Simulation summary

Calculations on monoclinic Mo3ReS5Se3 [Pm] with GFN1-xTB (tight binding) (remark: doubtful: it relaxed to a cell whose proportions differ from the given one's by over 8%) yield a volume of 18 Å³ per atom.